Simulation summary

TiVGe<sub>4</sub> (space group F222)
functional: r²SCAN+SOC
density of states within about 0.4 eV of the Fermi level: 0.434 states/eV per atom

ZrTi4N5 (space group I4/m)
functional: DFT-r2SCAN
density of states within about 0.2 eV of the Fermi level: 0.440 states/eV per atom